Simulation summary

rhombohedral lanthanum gallate, neutral V_O defect, O-rich regime by HSE06 → formation energy 5.40 eV